compound	space group	theory	result
Sc3NbAl8	No. 160	DFT (r2SCAN)	bare conduction-electron plasma energy Ep 2.40 eV; lowest bare plasma energy over all polarisations 1.86 eV; lowest plasmon energy ħω_pl 15.80 eV; total solar absorptance of an opaque surface 41 %; VLT (10 nm film) 16 %; spectral extent of optical hyperbolicity 0.00 eV
Hf4GaC2Se	No. 187	DFT (r2SCAN)	bare conduction-electron plasma energy Ep 3.43 eV; lowest bare plasma energy over all polarisations 2.33 eV; lowest plasmon energy ħω_pl 20.07 eV; total solar absorptance of an opaque surface 49 %; VLT (10 nm film) 30 %; spectral extent of optical hyperbolicity 0.00 eV
BiSc8S4	No. 87	DFT (r2SCAN)	bare conduction-electron plasma energy Ep 1.50 eV; lowest bare plasma energy over all polarisations 1.44 eV; lowest plasmon energy ħω_pl 17.19 eV; quasi-static Q_LSPR (−ε1/ε2) at 633 nm 0.15; total solar absorptance of an opaque surface 48 %; VLT (10 nm film) 37 %
Sr2CrReO6	Fm-3m	r2SCAN+U	bare conduction-electron plasma energy Ep 2.36 eV; lowest plasmon energy ħω_pl 1.04 eV; energy width of the transparent range above the plasmon 1.60 eV; total solar absorptance of an opaque surface 76 %; VLT (10 nm film) 91 %; average interband ε₂ between 800 and 2500 nm 0.22